[HISS] Zn_i at the a-SiO2/a-InGaZnO4 interface (model no. 2), amorphous SiO2 layer, 0.7 Å away from interface 1, bonded to 4 oxygen atom(s) when the charge is +2 and 4 when it is 0 (remark: one site in one model; shallow levels aren't counted; includes a wider rearrangement of the stack): stable charge with the Fermi level at the VBM of amorphous InGaZnO4 = 2 e, stable charge with the Fermi level at the CBM of amorphous InGaZnO4 = 0.00 e